DFT results

compound & space group & method & result \\
\hline
BaNpTiO$_6$ & P-31c & r2SCAN meta-GGA & splitting between the top valence band and the next same-spin band 0.00 eV; absolute energy difference between the majority- and minority-spin VBMs 0.76 eV \\
Na$_4$PdIn$_3$O$_8$ & C2/m & r2SCAN meta-GGA & splitting between the top valence band and the next same-spin band 0.87 eV \\
SrGeVO$_5$ & C2/c & r2SCAN+U & splitting between the top valence band and the next same-spin band 0.01 eV \\
TlNi(CO3)2 & R-3 & r2SCAN+U & splitting between the top valence band and the next same-spin band 1.13 eV \\
Bi$_2$MnFeO$_6$ & P1 & r2SCAN+U & splitting between the top valence band and the next same-spin band 0.47 eV \\
Na$_4$CeTb$_3$S$_8$ & R-3m & r2SCAN meta-GGA & splitting between the top valence band and the next same-spin band 2.04 eV; absolute energy difference between the majority- and minority-spin VBMs 2.02 eV \\
Li$_2$MgNpSe$_4$ & P2/m & r2SCAN meta-GGA & splitting between the top valence band and the next same-spin band 0.15 eV \\
CaFeF$_6$ & P-1 & r2SCAN+U & splitting between the top valence band and the next same-spin band 1.01 eV; absolute energy difference between the majority- and minority-spin VBMs 0.95 eV \\